First-principles data

1. clean (10-10) surface of AlN, surface Al atom (bonded to 3 N, and to C of the adsorbate; 0.1 Å above the adsorbate-free surface's top heavy atom) beside reacted AlMe2(OiPr) (split into C4H10AlO (on Al and N) and CH3 (on Al)), coverage 0.59 per nm²: HSE06 ΔSCF on r2SCAN+rVV10 geometries (remark: its lab check passed, but had no case like this; other products may be lower) ΔEB(Al 2p3/2) relative to the substrate line -0.05 eV